Calculated properties

According to r2SCAN, an O dangling bond (backed by one Ge) with added H near the interface of GeO2 on Ge(001) (model 2) (d_int = 4.3 Å (in a-GeO2, from interface #2)) (remark: one site in one model; this method missed its lab check) has a r(O-H) at charge 0 of 0.975 angstrom, a harmonic O–H stretching wavenumber in charge state 0 of 3548 cm⁻¹, an anharmonic O-H stretch wavenumber, charge state 0 of 3302 cm⁻¹, a harmonic O-D stretch wavenumber at charge state 0 of 2583 cm⁻¹ and an O-D stretch frequency including anharmonicity, defect charge 0 of 2454 cm⁻¹.

According to r2SCAN, O vacancy decorated with 2 H atoms near the amorphous HfO2/amorphous In2O3 interface (d_int = 0.0 Å (in a-HfO2, from interface #1)) (remark: one site in one model; the passivant doesn't stay bonded at the defect; its depth differs with its charge; this method missed its lab check) has a r(O-H) at charge +4 of 0.973 angstrom, a harmonic O–H stretching wavenumber in charge state +4 of 3634 cm⁻¹, an anharmonic O-H stretch wavenumber, charge state +4 of 3443 cm⁻¹, a harmonic O-D stretch wavenumber at charge state +4 of 2645 cm⁻¹ and an O-D stretch frequency including anharmonicity, defect charge +4 of 2544 cm⁻¹.